Crystal  Space group  System  Method  Remark  Result
a stack of SiO2 on Si(001) (model 4)  -  interface 2  HSE06 hybrid DFT  one small model of the interface; this method missed its lab check  valence band offset, E_VBM(Si) − E_VBM(a-SiO₂) 3.94 eV; conduction band edge offset between Si and amorphous SiO₂ (positive when the Si edge is lower) 2.40 eV
diamond-cubic germanium  Fd-3m  P on a lattice site (P(Ge)), q = +1, n_def = 1 × 10²⁰ cm⁻³, no scattering by free carriers  PBEsol (partly with r2SCAN force constants) + T-matrix and Boltzmann transport  the same calculation in r2SCAN missed its lab check on dopants that give free carriers; the host's gap nearly or wholly closes in this functional  lattice thermal conductivity at 300 K with a boundary scattering length of 20 nm 6.68 W/mK; lattice thermal conductivity at 300 K with a boundary scattering length of 100 nm 13.8 W/mK; lattice thermal conductivity at 300 K with a boundary scattering length of 1000 nm 25.8 W/mK
tantalum disilicide (TaSi₂)  P6₂22  vacancy-mediated Ag diffusion, on the Si sublattice, in a pair with one Si vacancy  optB86b-vdW on r2SCAN geometries  the same calculation in r2SCAN missed its lab check  activation energy of diffusion at a fixed vacancy concentration 0.79 eV
missing oxygen atom in amorphous In-Ga-Zn oxide with In, Ga and Zn in the atomic ratio 2:1:3  -  independent structural model 6 with 162 atoms  DD-PBE0  a learned potential made the glass; not checked against measurements  E_C − ε(+2/0) with each charge state at its lowest-energy site -0.10 eV
amorphous SiO₂ surface with an OH density of 4.1 nm⁻²  -  reaction O-H* + HfCp(NMe2)3 → O-Hf(C5H5)(NMe2)2* + HNMe2 (HfCp(NMe2)3 = (cyclopentadienyl)tris(dimethylamido)hafnium) at a full inhibitor layer of butyl(dimethylamino)dimethylsilane (bound by SiMe2(nBu)(NMe2) + H* → SiC6H15* + C2H7N; 2.1 per nm²), less one molecule per cell,, surface cell area 1.45 nm²  ωB97M-V//r2SCAN+rVV10  not checked against measurements; one patch of a glass that a learned potential made; the slab has a lower form  ΔE_rxn (separated reactants → adsorbed products) -2.31 eV; overall energy change of reaction from isolated reactants to isolated products -1.61 eV
H-covered Si(001)-2×1  -  band of the wag of GeH2 bonded to two Si (mixed with the twist of GeH2 bonded to two Si; one mode per cell) at the reacting site before the step H* + H* → H2(g) (with both atoms from the first of two neighbouring top atoms that aren't dimerised (SiH-H and GeH-H); each site atom also has an outer H), 2.4 nm² cell  DFT (PBEsol)  -  ν̃_harm 562 cm-1
Mg-doped wurtzite BeO with Mg on 41.7% of cation sites  -  0 GPa, Be₂₈Mg₂₀O₄₈ quasirandom supercell, single configuration, one polar domain  r2SCAN meta-GGA  not checked against measurements  stiffness coefficient C11 180 GPa; stiffness coefficient C12 68 GPa; stiffness coefficient C13 107 GPa; stiffness coefficient C33 217 GPa; stiffness coefficient C44 86 GPa
hydrogenated amorphous silicon nitride (SiN:H) with 20% H (modelled as Si44N62H26)  -  reaction Si-H + HBr → Si-Br + H2 of one molecule with one Si-H bond, at the bond with the lowest transition state found  rev-vdW-DF2 on r2SCAN+rVV10 geometries  barely checked against measurements; the glass is a bond-switching model; probably about 0.2 eV too low, to judge by coupled cluster on molecules; the molecule may have easier ways to react  activation energy E_a from the lowest-energy pre-reaction state at the bond 1.48 eV
gaseous SiHCl2Br⁺  -  doublet, cation of: bromodichlorosilane  ωB97X-D3(BJ)  -  Hirshfeld charge on Si 0.45 e; Hirshfeld charge on H 0.01 e; minimum Hirshfeld charge on a single Cl atom 0.05 e; most positive chlorine Hirshfeld atomic charge 0.13 e; Hirshfeld charge on Br 0.35 e; spin population (Hirshfeld) of the silicon atom 0.01
amorphous In-Ga-Zn oxide (In:Ga:Zn = 2:1:2)  -  O atom (bonded to 2 In, 1 Ga and 1 Zn at 1.97 to 2.25 Å), defect-free, quenched sample 2  r2SCAN with semicore states  such values missed their lab check; a learned potential made the glass  ¹⁷O quadrupole coupling C_Q (eQV_zz/h) 2.65 MHz
the reaction Si(CH3)2* → SiCH3* + CH3* on Ni(111)  -  -  RPBE//rev-vdW-DF2  not checked against measurements  ΔE_rxn (species adsorbed separately) 0.11 eV
monoclinic hafnium oxide  P2₁/c  Mo interstitial defect (Moᵢ), charge +3, spin 1/2, about C1 symmetry, nucleus: Mo with 7 O at 2.03 to 2.29 Å and 1 Hf at 2.50 Å, part of the defect and with the most spin  DD-PBE0 on HSE06 geometries  transition-metal guests' couplings missed their lab check; the orbital term is left out, and may be large  isotropic ⁹⁵Mo hyperfine coupling a 49.3 MHz; axial ⁹⁵Mo hyperfine coupling b (A∥ = a + 2b) -25.5 MHz
the reaction AlH3* + CoCl2* → AlH3Cl* + CoCl* on Al/Co-terminated CoAl(110)  -  -  optB88-vdW//rev-vdW-DF2  the same calculation in rev-vdW-DF2 missed its lab check; the program warned about an electronic state; only an estimate, as no saddle converged; the top lies below the separated reactants or products  activation energy relative to the separately adsorbed reactants -0.17 eV
SiGe (F-43m) with C replacing 0.926% of the Si atoms (2.2×10²⁰ cm⁻³)  -  ordered alloy, periodically repeated neutral dopants, lattice constants fixed at the undoped r2SCAN values, no SOC  TASK on r2SCAN geometries  the same calculation in HSE06 missed its lab check  theoretical doped-minus-undoped band gap difference using the host-like band edges 0.002 eV
reaction InCl₂(OSiH₃)(g) → InCl₂(g) + SiH₃O(g)  -  -  B2GP-PLYP-D3(BJ)//ωB97X-D3(BJ)  not checked against measurements  BDE(0 K) 3.73 eV
product complex of the gas-phase ligand exchange Ni(CH2CHCH2)Cp + SiH2Cl2 → NiCpCl + SiH2ClCH2CHCH2  -  S = 0  PW6B95-D3(BJ)//ωB97X-D3(BJ)  not checked against measurements  enthalpy relative to the separated reactants at 298 K -18.6 kJ/mol
an isolated pair of neutral Te and La atoms  -  lowest electronic state found, head-on collision, by centre-of-mass energy  scalar-relativistic CCSD(T)  not checked against measurements  distance of closest approach at 1 eV 2.146 Å; distance of closest approach at 3 eV 2.074 Å; distance of closest approach at 100 eV 1.330 Å; distance of closest approach at 300 eV 1.027 Å; distance of closest approach at 1000 eV 0.749 Å; distance of closest approach at 3000 eV 0.537 Å
an O vacancy with added N near the interface of amorphous Al2O3 on amorphous InGaZnO4  -  0.6 Å into the amorphous Al2O3 from interface 1  HSE06 hybrid DFT  one site in one model  net spin magnetic moment in charge state -1 0.00 μB; distance from the N atom to its nearest bonded neighbor, Al, in the -1 charge state 1.835 Å; IAO atomic charge of N for the defect in charge state -1 -1.13 e
copper dialuminide (CuAl₂)  I4/mcm  Ti at the Al position (Ti(Al))  r2SCAN meta-GGA  -  relaxation volume in a 192-site supercell 0.5 Å³; nearest defect atom–Cu distance 2.66 Å; off-center displacement of the Ti defect atom 0.15 Å; Bader net charge of the titanium atom forming the defect 1.14 e
V_O in amorphous In-Ga-O (In:Ga = 2:1 at. ratio)  -  -  HISS  a learned potential made the glass; not checked against measurements; some of its traps are shallow in r2SCAN, and may ionise in a larger cell  standard deviation over samples of the +2/0 transition level, between each charge's most stable site 0.13 eV
gas-phase reaction S(NEtMe)2 → SH(NEtMe) + MeN=CHMe  -  -  r2SCAN-D4//PBE0-D3(BJ)  not checked against measurements  one-step enthalpy of the transition state relative to the reactants at 298 K 351.9 kJ/mol
clean TiN(100)  -  ordered monolayer of the thiol C18H38S (R-SH → RS* + ½ H2, R = octadecyl), 4.48 × 10¹⁴ molecules/cm², 2 per cell  r2SCAN+rVV10 on rev-vdW-DF2 geometries  this kind of calculation missed its lab check; such changes were mostly too negative  work function change upon coating 1.08 eV
wurtzite AlN co-doped with Mg (16.7% of cation sites) and Hf (16.7% of cation sites)  -  (0001) film, in-plane biaxial strain -2%, a single quasi-random Al₃₂Mg₈Hf₈N₄₈ configuration  r2SCAN+rVV10  not checked against measurements  static dielectric constant perpendicular to c at fixed strain 8.74; static dielectric tensor component ε_33 at fixed strain 10.98
dissociation of adsorbed CH₂C(C)OH into adsorbed CHC(C)OH and H on Cu(111)  -  -  harmonic transition-state theory on r2SCAN+rVV10//rev-vdW-DF2  the same calculation in rev-vdW-DF2 missed its lab check on barriers  log10 k_f(200 °C) in s⁻¹ 1.2; log10 k_f(300 °C) in s⁻¹ 3.2; log10 k_f(400 °C) in s⁻¹ 4.5; log10 of the reverse rate constant in s⁻¹ at 300 °C, per site at unit coverages 6.5